At the GGA-PBEsol level, the (100) surface plane of Fr2WOCl5 (I4mm) (10.7 Å film) shows a surface energy of 0.10 J/m2.

At the PET-OMat-S (machine-learned potential) level, the (101) surface plane of Zr4NiGa (P4/mcc) (4.1 Å film) shows a surface energy of 1.62 J/m2.

According to r²SCAN, the (001) surface plane of Hf4NbN4 (I4/m) (6.8 Å film) has a surface energy of 1.77 J/m2.

According to r²SCAN, the (10-10) surface of La4AgZn2Al (R-3m) (6.1 Å film) has a surface energy of 0.92 J/m2.